First-principles data

| Compound | Space group | Case | Method | Remark | Result |
|---|---|---|---|---|---|
| La2AgGa3 | P3m1 | - | PET-OMAD-S (machine-learned potential) | - | lowest zone-center optical phonon frequency (negative if imaginary) 79.76 1/cm |
| InZn₂Sc | No. 123 | - | r2SCAN | - | density of electronic states g(E) within roughly 0.2 eV on either side of the Fermi level 0.566 states/eV per atom; average Fermi velocity 6.195 10⁵ m/s; direction-averaged ωp 6.183 eV; Drude plasma frequency for light polarized in the basal plane 5.905 eV; c-axis Drude plasma frequency 6.704 eV; ρ × λ (directional average) 9.345 10⁻¹⁶ Ω m² |
| ScMn5 | F-43m | - | HSE06 | not the ground state | magnetic moment 3.3 μ_B/atom |
| Al₂In₂PAs₃ | No. 42 | - | optPBE-vdW | - | cell volume per atom 26 Å³/atom |
| MoWTaTi | No. 47 | - | r2SCAN | - | lowest zone-center optical phonon frequency (negative if imaginary) 124.4 1/cm; electron-phonon coupling strength λ 0.884; electron mean free path at 300 K 3.653 nm |
| Al₃InP₄ | No. 8 | - | HSE06 | - | cell volume per atom 22 Å³/atom |
| FeIn2 | Fmmm | - | SevenNet-l3i5 (machine-learned potential) | not the ground state | formation enthalpy 0.1 eV per atom |
| TlSnGaF6 | P3 | - | r2SCAN | without LO-TO splitting | ω_max(Γ) 546 1/cm |
| Zn2SSe | P3m1 | +2.25% uniaxial strain along [0001] | Stillinger-Weber (force field) | - | cell volume per atom 22 Å³/atom |
| TaInSe₄ | No. 13 | - | HSEsol | - | theoretical VBM–CBM gap 0.0 eV |
| ZnBaSrN₂ | No. 107 | - | PBEsol | without LO-TO splitting | ω_max(Γ) 664 1/cm |
| NiRhIr₂ | No. 119 | - | RPA@r²SCAN | - | formation enthalpy 0.0 eV per atom |
| Ga₂Pd₂Sc | No. 164 | - | SCAN+rVV10 | - | density of electronic states g(E) within roughly 0.2 eV on either side of the Fermi level 0.286 states/eV per atom |
| Ni₄ScMg | No. 216 | - | PBEsol | - | bulk modulus B0 152 GPa |
| In2GaAsPSb | P1 | - | r2SCAN | - | unit cell dimension a 4.259 Å; lattice parameter b 6.045 Å; cell length c 7.381 Å; mass per unit volume 5.302 g/cc; nearest-neighbor distance averaged over all atoms 2.507 Å; mean bond length at the As site for 4-fold coordination 2.585 Å |
| KRbSiF2Cl4 | Cm | - | r²SCAN+D3(BJ) | doubtful: it includes the strain energy of another functional's geometry | alloy formation enthalpy from the C2/m parent compounds Rb₂SiF₂Cl₄ and K₂SiF₂Cl₄ 3.511 meV per atom |